{"compound": "CdCa5O6", "space_group": "C2/m, #12", "system": "temperature: 300", "method": "Boltzmann equation in r2SCAN", "mean lattice thermal conductivity at 300 K by the Boltzmann equation in r2SCAN [W/(m K)]": 8.05, "lattice thermal conductivity in r2SCAN at 300 K in the worst direction [W/(m K)]": 7.06, "ratio of the best direction's lattice thermal conductivity to the worst's at 300 K by the Boltzmann equation in r2SCAN": 1.32, "mean width of the phonons, as a share of their frequency, at 300 K by the Boltzmann equation in r2SCAN [%]": 1.87}
{"compound": "CoAsS", "space_group": "P213, #198", "method": "r2SCAN", "net magnetic moment [μB/atom]": 0.00}
{"compound": "HfTlTe2", "space_group": "P-3m1, #164", "method": "r2SCAN", "net magnetic moment [μB/atom]": 0.00}
{"compound": "InPd5P", "space_group": "P4/mmm, #123", "system": "(113) surface", "method": "r2SCAN", "surface energy [J/m2]": 1.49}
{"compound": "double perovskite MoNiBa2O6", "system": "temperature: 300, grain: 20", "method": "Boltzmann equation in r2SCAN+U", "remark": "without scattering by spins", "mean lattice thermal conductivity at 300 K by the Boltzmann equation in r2SCAN+U [W/(m K)]": 6.56, "lattice thermal conductivity in its worst direction at 300 K by the Boltzmann equation in r2SCAN+U [W/(m K)]": 6.56, "ratio of the best direction's lattice thermal conductivity to the worst's at 300 K by the Boltzmann equation in r2SCAN+U": 1.00, "mean lattice thermal conductivity in r2SCAN+U at 300 K in grains of 20 nm [W/(m K)]": 2.99}
{"compound": "Fe-langasite Fe3Sr3SbSi2O14", "method": "r2SCAN+U", "bulk modulus [GPa]": 102}
{"compound": "AlHgSr", "space_group": "Imm2, #44", "method": "the Boltzmann equation for a metal (on r2SCAN's electron-phonon coupling, with PBEsol's spin-orbit correction)", "mean free path of electrons at 300 K [nm]": 8.0, "phonon-limited resistivity at 300 K [μΩ cm]": 33.79, "resistivity at 300 K of a square wire 8 nm wide in r2SCAN, with any correction for spin-orbit coupling [μΩ cm]": 54.4, "Drude lifetime of the electrons at 300 K in r2SCAN, with any correction for spin-orbit coupling [fs]": 12.5, "ratio of the highest to the lowest resistivity by direction in r2SCAN, with any correction for spin-orbit coupling": 1.28, "phonon-limited resistivity at 300 K along the best direction in r2SCAN, with any correction for spin-orbit coupling [μΩ cm]": 28.92}
{"compound": "spinel Co2ZnO4", "system": "(100) surface, ISPIN = 1", "method": "r2SCAN", "remark": "may be polar", "surface energy [J/m2]": 2.21}
{"compound": "SnZrSe4", "space_group": "Imm2, #44", "system": "temperature: 300", "method": "HSE06+D3", "lattice thermal conductivity in its best direction at 300 K by the Boltzmann equation in HSE06 [W/(m K)]": 5.82, "mean lattice thermal conductivity with one isotope of each element at 300 K by the Boltzmann equation in HSE06 [W/(m K)]": 3.76, "share of the heat-carrying phonons' scattering that is by four-phonon collisions at 300 K by the Boltzmann equation in HSE06 [%]": 9.0, "free path beyond which half of the heat is carried at 300 K by the Boltzmann equation in HSE06 [nm]": 28.0, "lattice thermal conductivity along a at 300 K by the Boltzmann equation in HSE06 [W/(m K)]": 5.82, "lattice thermal conductivity along b at 300 K by the Boltzmann equation in HSE06 [W/(m K)]": 4.02}
{"compound": "MgCu2GeTe4", "space_group": "I-42m, #121", "method": "HSE06", "computed least direct gap [eV]": 1.01, "density [g/cm³]": 5.32, "energy above competing phases [meV/atom]": 5}
{"compound": "AuHgTeF", "space_group": "P21/m, #11", "method": "r2SCAN", "density [g/cm³]": 8.93, "energy above competing phases [meV/atom]": 136, "cohesive energy [eV/atom]": 2.40}
{"compound": "zircon-type VNdO4", "method": "r2SCAN", "bulk modulus [GPa]": 127}